Simulation summary

compound, case, functional, remark, Si-29 contact hyperfine constant [MHz], anisotropic ²⁹Si hyperfine constant b (A∥ = a + 2b) [MHz]
diamond cubic elemental silicon, "monovacancy neighboring interstitial O, charge -1, spin 1/2, about C2v symmetry, nucleus: Si with 3 Si at 2.33 to 2.38 Å, with the most spin, mean of 2 alike", HSE, the isotropic part lacks core polarization, -403, -27.9